First-principles data

Crystal	Space group	System	Theory	Remark	Result
IrY3S6	Ia-3	-	DFT-r2SCAN	-	bulk modulus 81 GPa
BiSrSbO6	P312	-	DFT-r2SCAN	-	volume 15.3 Å³ per atom
GeSi6C7	R3	-	DFT-r2SCAN	-	formation energy -0.20 eV per atom
HgCdZn(SH)S2Cl	P21/m	-	HSE06+D3	-	volume 21.7 Å³ per atom
RbFeCO6Se	R3	-	r²SCAN+U+rVV10	-	energy above competing phases 23 meV/atom
AlLiS2	R-3m	(10-14) surface plane	r²SCAN+rVV10	-	ionization energy 5.97 eV
BiYO4	I41/a	-	r²SCAN+rVV10	-	magnetic moment 0.00 μB per atom
Ba3Ge2H2O6	R-3m	-	r²SCAN+rVV10	-	volume 15.9 Å³ per atom
Sn7Hg2Au6Co6Nb7	Amm2	-	DFT-r2SCAN	-	density 11.34 g/cm³; energy above competing phases 74 meV/atom; cohesive energy 4.35 eV/atom; states at Fermi level 0.31 per eV per atom
ordered Mg0.75Zn0.25O	Cm	-	evGW0	-	calculated band gap 5.84 eV
CrMgO4	P63mc	-	DFT-r2SCAN	-	density 3.21 g/cm³; energy above competing phases 62 meV/atom; cohesive energy 4.98 eV/atom
AlGaIrLi	F-43m	(111) surface plane	DFT-r2SCAN	on the first side of (111), next to Al and Ir	barrier to splitting gaseous H2 in r2SCAN 0.46 eV; barrier to splitting adsorbed H2 in r2SCAN 0.54 eV; transition-state energy for splitting H2 in r2SCAN 0.46 eV
Al2Te3	Cc	-	DFT-HSE06	-	volume 32.6 Å³ per atom
Pd2Ti4N3	P-3m1	-	DFT-r2SCAN	-	formation energy -1.47 eV per atom
CoNi3Pt2	C2/m	-	DFT-r2SCAN	-	density 13.81 g/cm³; cohesive energy 5.08 eV/atom; states at Fermi level 0.697 per eV per atom
SnSbTe2I	P321	-	r²SCAN+rVV10	-	volume 36.1 Å³ per atom